DFT results

bcc In; optB86b-vdW; N(E) within ~0.2 eV of E_F 0.489 states/eV per atom; elastic tensor component C11 37.54 GPa; elastic tensor component C12 38.61 GPa; elastic tensor component C44 10.44 GPa
Zr2PtS2Se4 [No. 156]; LDA (remark: doubtful: the gap is so narrow that the bands may be crossed or inverted); calculated E_gap 0.05 eV